- BaTeSe in Imm2, neutral Se-on-Te antisite (4-fold site), 36-atom cell, from the pure elements: DFT (PBEsol) (remark: doubtful: it relaxed to a cell whose proportions differ from the given one's by over 8%) formation energy 0.14 eV
- ScNi₄Cu in F4̄3m, no. 216, neutral copper on the scandium site, relative to the pure elements, supercell of 24 atoms: MS2 (remark: doubtful: it includes the strain energy of another functional's geometry) formation energy 3.39 eV
- Hf₃ZrTi₂N₆ in P1, no. 1, neutral vacant nitrogen site (next to 2 Hf, 2 Ti and 2 Zr), relative to the pure elements, supercell of 36 atoms: HSE06 hybrid DFT (remark: doubtful: it includes the strain energy of another functional's geometry) formation energy 3.16 eV
- ZrPdSi in Pnma, neutral Ag interstitial, 24-atom cell, from the pure elements: BEEF-vdW formation energy 6.05 eV
- Sr2Mg4SnGe3 in P-4m2, neutral Mg vacancy (site 3 of 3), 30-atom cell, from the pure elements: r2SCAN meta-GGA formation energy 0.61 eV
- Mg5Rh6Bi in C2/m, neutral Mg vacancy (site 1 of 3), 36-atom cell, from the pure elements: r2SCAN meta-GGA formation energy 3.20 eV
- MoBiF₆ in R3̄, no. 148, neutral bismuth on the molybdenum site, relative to the pure elements, supercell of 32 atoms: r2SCAN meta-GGA formation energy 0.30 eV
- InCr₃VTe₈ in R3m, no. 160, neutral chromium on the tellurium site (next to 2 Cr and 1 V), relative to the pure elements, supercell of 26 atoms: DFT (PBEsol) formation energy 3.96 eV
- MoNi2Si2 in P4/mbm, neutral Ni-on-Mo antisite, 30-atom cell, from the pure elements: r2SCAN meta-GGA formation energy 0.58 eV
- MoVS₃Se in Pmm2, no. 25, neutral molybdenum on the vanadium site (next to 2 S and 4 Se), relative to the pure elements, supercell of 24 atoms: HSE06+D3(BJ) (remark: doubtful: it includes the strain energy of another functional's geometry) formation energy -0.15 eV
- LaScPd₆ in P4/mmm, no. 123, neutral vacant lanthanum site, relative to the pure elements, supercell of 32 atoms: r2SCAN meta-GGA formation energy 4.78 eV
- ScCu₅Sn₂ in P4/mmm, no. 123, neutral vacant copper site (13-fold site), relative to the pure elements, supercell of 32 atoms: HSE06 hybrid DFT (remark: doubtful: it includes the strain energy of another functional's geometry) formation energy -0.11 eV